DFT results

Compound & Space group & Case & Functional & Remark & Surface energy [J/m²] \\
\hline
CsKO & No. 12 & (001) face, t_film = 20.3 Å & GAM & doubtful: it includes the strain energy of another functional's geometry & 0.12 \\
ScGe3 & Cmcm & (001) surface, 9.5 Å film & r²SCAN+SOC & doubtful: it includes the strain energy of another functional's geometry & 1.09 \\
Sc2MoGa5 & I4mm & (100) surface, 12.3 Å film & r2SCAN meta-GGA & - & 1.35 \\
CrF4Na2 & No. 14 & (010) face, t_film = 9.4 Å & vdW-DF-C09 & doubtful: it includes the strain energy of another functional's geometry & 0.60 \\
Pd3Se4 & No. 12 & (001) face, t_film = 11.1 Å & PET-OMAD-S (machine-learned potential) & - & 1.08 \\
SrGaAlSe4 & P4/nbm & (100) surface, 11.5 Å film & DFT (PBEsol) & - & 0.26 \\
RhNiP & P4/nmm & (100) surface, 5.2 Å film & HISS & doubtful: it includes the strain energy of another functional's geometry & 2.04 \\
Ga3Ir2Pd & No. 123 & (101) face, t_film = 8.4 Å & MACE-MPA-0 (machine-learned potential) & - & 1.50 \\